Calculated properties

Calculations on WSb14O24 (P1) with r²SCANh yield a net magnetic moment of 0.00 μB/atom.

Calculations on rock salt neodymium monoantimonide with PBEsol yield a resistivity at 300 K of a square wire 8 nm wide of 60.9 μΩ cm.

Calculations on Na4Cu3FeO8 (C2/m) with r²SCAN+U yield a shear modulus of 50 GPa and a Young's modulus of 126 GPa.

Calculations on AgCdInSe3 (Cm) with r²SCAN+rVV10 yield a net magnetic moment of 0.00 μB/atom.